formula & system & method & remark & vertical transition energy for radiative electron capture, initial charge state +2 [eV] & vertical photoionization energy for hole emission from charge state +2 [eV] \\
\hline
cassiterite (SnO$_{2}$) & osmium on the tin site, net spin 2 μB at charge +2 and 3 μB at charge +1, in a metastable form at charge +2 & HSE06 & such energies were too low in their lab check & 1.19 & 1.67 \\